DFT results

crystal & case & method & remark & C_Q(⁶⁷Zn) [MHz] & quadrupole asymmetry parameter η \\
\hline
amorphous In-Ga-Zn-O (In:Ga:Zn = 2:1:3) & Zn atom (bonded to 4 O; to 5 O without the defect; 2.28 Å from the defect) at an O vacancy (charge +2; the missing O was bonded to 2 In and 1 Zn; nearest metals Zn at 2.3 Å, In at 2.3 Å, In at 2.8 Å, In at 3.1 Å and In at 3.2 Å) & r²SCAN & such values missed their lab check; a learned potential made the glass & 32.2 & 0.61 \\
amorphous In-Ga-Zn-O (In:Ga:Zn = 1:3:6) & Zn atom (bonded to 2 O and 1 H; to 3 O without the defect; 1.48 Å from the defect) at an O vacancy holding one H (charge -1; as H on metal; the missing O was bonded to 1 Ga and 3 Zn; nearest metals Zn at 1.5 Å, Ga at 1.7 Å, Zn at 2.0 Å, Zn at 2.3 Å and Ga at 3.5 Å) & r²SCAN & such values missed their lab check; a learned potential made the glass; metals trap two of the electrons, and in HSE06 such forms are almost never as stable as charge +1 & 12.9 & 0.70 \\